Computed values

Within Boltzmann equation in PET-MAD, on a structure that the potential relaxed and DFT didn't, strontium gallium sulfide (I422, No. 97) (temperature: 300) is found to have an average phonon thermal conductivity at room temperature from Boltzmann transport with an ML potential of 3.16 W/m·K, a κ$_{ph}$ at room temperature along the most thermally conductive direction, from the BTE using a machine learning potential (MLP) of 6.00 W/m·K, a Boltzmann-transport lattice thermal conductivity κ$_{l}$ along the poorest-conducting direction at room temperature from a machine-learned force field of 1.73 W/m·K, a MLIP-based Boltzmann-transport lattice thermal conductivity anisotropy (highest/lowest direction) at room temperature of 3.46, a directionally averaged lattice thermal conductivity κ$_{L}$ of the isotopically pure crystal at room temperature from the phonon BTE with an ML potential of 3.18 W/m·K and a mean frequency-normalised phonon linewidth at room temperature from MLIP-based Boltzmann transport of 2.9 %.
Within Boltzmann equation in PET-MAD (on a structure that the potential relaxed and DFT didn't), ZnNiF$_{6}$ (P312, No. 149) (temperature: 300) is found to have an average phonon thermal conductivity at room temperature from Boltzmann transport with an ML potential of 6.40 W/m·K, a κ$_{ph}$ at room temperature along the most thermally conductive direction, from the BTE using a machine learning potential (MLP) of 8.20 W/m·K, a Boltzmann-transport lattice thermal conductivity κ$_{l}$ along the poorest-conducting direction at room temperature from a machine-learned force field of 5.60 W/m·K, a MLIP-based Boltzmann-transport lattice thermal conductivity anisotropy (highest/lowest direction) at room temperature of 1.48, a directionally averaged lattice thermal conductivity κ$_{L}$ of the isotopically pure crystal at room temperature from the phonon BTE with an ML potential of 6.50 W/m·K and a mean frequency-normalised phonon linewidth at room temperature from MLIP-based Boltzmann transport of 2.3 %.
Within Boltzmann equation in PET-MAD, on a structure that the potential relaxed and DFT didn't, beta-TaON (P21/c) (temperature: 300) is found to have an average phonon thermal conductivity at room temperature from Boltzmann transport with an ML potential of 22.02 W/m·K, a κ$_{ph}$ at room temperature along the most thermally conductive direction, from the BTE using a machine learning potential (MLP) of 23.14 W/m·K, a Boltzmann-transport lattice thermal conductivity κ$_{l}$ along the poorest-conducting direction at room temperature from a machine-learned force field of 20.26 W/m·K, a MLIP-based Boltzmann-transport lattice thermal conductivity anisotropy (highest/lowest direction) at room temperature of 1.14, a directionally averaged lattice thermal conductivity κ$_{L}$ of the isotopically pure crystal at room temperature from the phonon BTE with an ML potential of 22.04 W/m·K and a mean frequency-normalised phonon linewidth at room temperature from MLIP-based Boltzmann transport of 0.9 %.
NaLi$_{2}$Cu$_{3}$N$_{2}$ (C2, No. 5) (temperature: 300) was studied in Boltzmann equation in PET-MAD, on a structure that the potential relaxed and DFT didn't, where its average phonon thermal conductivity at room temperature from Boltzmann transport with an ML potential equals 3.23 W/m·K, its κ$_{ph}$ at room temperature along the most thermally conductive direction, from the BTE using a machine learning potential (MLP) equals 3.83 W/m·K, its Boltzmann-transport lattice thermal conductivity κ$_{l}$ along the poorest-conducting direction at room temperature from a machine-learned force field equals 2.30 W/m·K, its MLIP-based Boltzmann-transport lattice thermal conductivity anisotropy (highest/lowest direction) at room temperature equals 1.67, its directionally averaged lattice thermal conductivity κ$_{L}$ of the isotopically pure crystal at room temperature from the phonon BTE with an ML potential equals 3.26 W/m·K and its mean frequency-normalised phonon linewidth at room temperature from MLIP-based Boltzmann transport equals 2.8 %.
BaB$_{2}$S$_{4}$ (Cccm, No. 66) (temperature: 300) was studied in Boltzmann equation in PET-MAD, on a structure that the potential relaxed and DFT didn't, where its average phonon thermal conductivity at room temperature from Boltzmann transport with an ML potential equals 7.59 W/m·K, its κ$_{ph}$ at room temperature along the most thermally conductive direction, from the BTE using a machine learning potential (MLP) equals 16.82 W/m·K, its Boltzmann-transport lattice thermal conductivity κ$_{l}$ along the poorest-conducting direction at room temperature from a machine-learned force field equals 2.88 W/m·K, its MLIP-based Boltzmann-transport lattice thermal conductivity anisotropy (highest/lowest direction) at room temperature equals 5.84, its directionally averaged lattice thermal conductivity κ$_{L}$ of the isotopically pure crystal at room temperature from the phonon BTE with an ML potential equals 7.86 W/m·K and its mean frequency-normalised phonon linewidth at room temperature from MLIP-based Boltzmann transport equals 1.6 %.
K2SnAs2 (Ibam) (temperature: 300) was studied in Boltzmann equation in PET-MAD, on a structure that the potential relaxed and DFT didn't, where its average phonon thermal conductivity at room temperature from Boltzmann transport with an ML potential equals 0.59 W/m·K, its κ$_{ph}$ at room temperature along the most thermally conductive direction, from the BTE using a machine learning potential (MLP) equals 0.84 W/m·K, its Boltzmann-transport lattice thermal conductivity κ$_{l}$ along the poorest-conducting direction at room temperature from a machine-learned force field equals 0.38 W/m·K, its MLIP-based Boltzmann-transport lattice thermal conductivity anisotropy (highest/lowest direction) at room temperature equals 2.21, its directionally averaged lattice thermal conductivity κ$_{L}$ of the isotopically pure crystal at room temperature from the phonon BTE with an ML potential equals 0.60 W/m·K and its mean frequency-normalised phonon linewidth at room temperature from MLIP-based Boltzmann transport equals 7.6 %.
Within Boltzmann equation in PET-MAD, on a structure that the potential relaxed and DFT didn't, NaBi$_{2}$InO$_{6}$ (P3, No. 143) (temperature: 300) is found to have an average phonon thermal conductivity at room temperature from Boltzmann transport with an ML potential of 1.59 W/m·K, a directionally averaged lattice thermal conductivity κ$_{L}$ of the isotopically pure crystal at room temperature from the phonon BTE with an ML potential of 1.59 W/m·K, a mean frequency-normalised phonon linewidth at room temperature from MLIP-based Boltzmann transport of 5.4 %, an off-diagonal fraction κ$_{OD}$/κ$_{L}$ at room temperature (phonon Boltzmann transport, MLFF) of 32 %, a τ$_{4ph}$⁻¹/τ$_{tot}$⁻¹ for heat-carrying phonons at room temperature (machine-learned potential, Boltzmann equation) of 11 % and a phonon mean free path at which the normalized cumulative κ$_{L}$ reaches 0.5 (BTE with an MLFF, T = 300 K) of 22.3 nm.
Within Boltzmann equation in PET-OMAD (on a structure that the potential relaxed and DFT didn't), anhydrous magnesium chloride (Pnnm, No. 58) (temperature: 300) is found to have an average phonon thermal conductivity at room temperature from Boltzmann transport with an ML potential of 3.20 W/m·K, a κ$_{ph}$ at room temperature along the most thermally conductive direction, from the BTE using a machine learning potential (MLP) of 4.20 W/m·K, a Boltzmann-transport lattice thermal conductivity κ$_{l}$ along the poorest-conducting direction at room temperature from a machine-learned force field of 2.60 W/m·K, a MLIP-based Boltzmann-transport lattice thermal conductivity anisotropy (highest/lowest direction) at room temperature of 1.58, a directionally averaged lattice thermal conductivity κ$_{L}$ of the isotopically pure crystal at room temperature from the phonon BTE with an ML potential of 3.30 W/m·K and a mean frequency-normalised phonon linewidth at room temperature from MLIP-based Boltzmann transport of 3.3 %.